| Compound | Space group | Case | Theory | Remark | Result |
|---|---|---|---|---|---|
| CrB-type VB | Cmcm | (101) top surface, current along [10-1], single crystal with fully diffuse surfaces | r2SCAN + a Boltzmann size-effect model | not checked against measurements; its bulk resistivity comes from a calculation that missed its lab check | resistivity at 295 K for a film thickness of 5 nm 23.7 uOhm cm; resistivity at 295 K for a film thickness of 10 nm 17.6 uOhm cm; resistivity at 295 K for a film thickness of 20 nm 14.3 uOhm cm |
| LaPd | Cmcm, #63 | (010) top surface, current in that plane and perpendicular to [100], single crystal with fully diffuse surfaces | r2SCAN + a Boltzmann size-effect model | not checked against measurements; its bulk resistivity comes from a calculation that missed its lab check | resistivity at 295 K for a film thickness of 5 nm 25.9 uOhm cm; resistivity at 295 K for a film thickness of 10 nm 21.6 uOhm cm; resistivity at 295 K for a film thickness of 20 nm 19.3 uOhm cm |
| AuAl | P21/m | (101) top surface, current along [010], single crystal with fully diffuse surfaces | r2SCAN + a Boltzmann size-effect model | not checked against measurements; its bulk resistivity comes from a calculation that missed its lab check | resistivity at 295 K for a film thickness of 5 nm 26.3 uOhm cm; resistivity at 295 K for a film thickness of 10 nm 20.4 uOhm cm; resistivity at 295 K for a film thickness of 20 nm 17.3 uOhm cm |
| L10 PdCd | - | averaged over orientations, single crystal with fully diffuse surfaces | r2SCAN+SOC + a Boltzmann size-effect model | not checked against measurements; its bulk resistivity comes from a calculation that missed its lab check | resistivity at 295 K for a film thickness of 5 nm 14.9 uOhm cm; resistivity at 295 K for a film thickness of 10 nm 9.72 uOhm cm; resistivity at 295 K for a film thickness of 20 nm 6.82 uOhm cm; resistivity at 295 K for a film thickness of 50 nm 4.90 uOhm cm |